[PBEsol] perovskite (SrZrO3)_8 containing 1 substitutional Zn at Sr positions, σ = 0, Pm, pseudocubic axes sorted a ≤ b ≤ c (remark: not checked against measurements; the cell is polar, so this may be a frozen ferroelectric's response; includes local shifts around the defects): ionic polarization calculated from formal charges = 15.3 μC cm⁻²
[PBEsol] rutile TiO2 with 1 Ga for Ti and 1 V for Ti in 16 formula units, lowest arrangement found, stress-free, space group Cm, the ideal rutile cell's axes a ≤ b (remark: not checked against measurements; the cell is polar, so this may be a frozen ferroelectric's response; undoped rutile TiO2 comes out much too soft; includes local shifts around the defects): ionic polarization calculated from formal charges = 9.5 μC cm⁻²
[LDA] RP-phase Sr5Ti4O13 co-doped with 1 La at the Sr site and 1 Sc at the Ti site per 2 f.u., lowest-energy ordering found, stress-free, space group P1, RP reference cell with a ≤ b (remark: not checked against measurements; the cell is polar, so this may be a frozen ferroelectric's response; includes local shifts around the defects): ionic polarization calculated from formal charges = 3.4 μC cm⁻²
[PBEsol] perovskite SrTiO3 with 1 Sr replaced by Bi and 1 Ti by Sc in a supercell of 8 formula units, one quasi-random cell, stress-free, space group R3, pseudocubic axes a ≤ b ≤ c (remark: not checked against measurements; the cell is polar, so this may be a frozen ferroelectric's response; omits the quantum motion that keeps real SrTiO3 non-polar; includes local shifts around the defects): ionic polarization calculated from formal charges = 26.5 μC cm⁻²